| Compound | Case | Theory | Remark | Intensity-weighted ⟨ν̃_harm⟩ [cm^-1] |
|---|---|---|---|---|
| α-cristobalite SiO2(101) with 4.9 single silanols per nm² | band of the O-H stretch of hydrogen-bonded OH bonded to Si (2 modes per cell) at the reacting site before the step Hf-O-H* + ZnEt2 → Hf-O-ZnEt* + C2H6 (earlier: HfCl4 binds at O-H and loses Cl as HCl, then H2O replaces the grafted group's Cl with OH, releasing HCl (three times)), 1.6 nm² cell | GGA-PBEsol | such values missed their lab check in r2SCAN+rVV10 | 3069 |